Calculated properties

DFT-r2SCAN gives a pair of substitutional Co and Mn atoms on the Cu sublattice of cubic Cu in Fm-3m (supercell of 108 sites, pair 3.57 Å apart on sites 3.57 Å apart with 4 host neighbours in common, moments aligned parallel) a shortest Mn-Cu distance of 2.56 Å and a displacement of Mn off the lattice site of 0.00 Å.